Computed values

the RPA on the rivals' mixture (on r²SCAN's orbitals) gives In₂Al₃N₅ (No. 36) an energy above the mixture of competing phases (RPA) of 25 meV/atom.
the RPA on the rivals' mixture (on r²SCAN's orbitals) gives WMoS₈ (No. 1) an energy above the mixture of competing phases (RPA) of 38 meV/atom.